{"formula": "IrNi6", "sg": "Cmcm", "xc": "r²SCAN", "remark": "the magnetic order is undecided", "net spin moment [μB per atom]": 0.72}
{"formula": "ZrV2O6", "sg": "Pbcn", "xc": "r²SCAN+U", "density [g/cm3]": 5.23, "energy relative to the most stable decomposition products [meV/atom]": 11}
{"formula": "AlLi5S4", "sg": "Pnma", "xc": "r²SCAN", "K_0 [GPa]": 36}
{"formula": "BaFe2O4", "sg": "P6322", "xc": "HSE06", "ΔH_f [eV per atom]": -2.15}
{"formula": "LaPd6Si3", "sg": "P-6m2", "xc": "r²SCAN", "net spin moment [μB per atom]": 0.00}
{"formula": "NbSeF2", "sg": "P-1", "xc": "r²SCAN+rVV10", "atomic volume [Å3/atom]": 18.4}
{"formula": "SrTmCuFeO5", "sg": "P4mm", "xc": "r²SCAN+U", "remark": "4f moments left out", "net spin moment [μB per atom]": 0.00}
{"formula": "CaBaBO3F", "sg": "Pnma", "xc": "a learned potential, on a structure that the potential relaxed and DFT didn't", "volume of the MLFF-optimized structure without DFT optimization [Å3/atom]": 15.20, "E_f (MLIP energy and geometry, not DFT-relaxed) [eV per atom]": -3.340, "machine-learned force field energy above the hull of competing phases (MLFF-optimised geometry, not optimised by DFT) [meV/atom]": 103}
{"formula": "HgI2", "sg": "P-3m1", "case": "(01-13) surface", "xc": "r²SCAN+rVV10", "remark": "perhaps lowered by a distortion", "specific surface energy [J m-2]": 0.16}
{"formula": "Ru4CrSc3Hg6Ba2O24", "sg": "R-3", "xc": "r²SCAN+rVV10", "atomic volume [Å3/atom]": 12.1}
{"formula": "Zn2Ta", "sg": "Fd-3m", "case": "spin polarisation off", "xc": "r²SCAN", "atomic volume [Å3/atom]": 14.5}
{"formula": "Ta2CO7", "sg": "P-1", "xc": "r²SCAN+rVV10", "density [g/cm3]": 6.47, "energy relative to the most stable decomposition products [meV/atom]": 31, "cohesive energy E_c [eV per atom]": 7.01}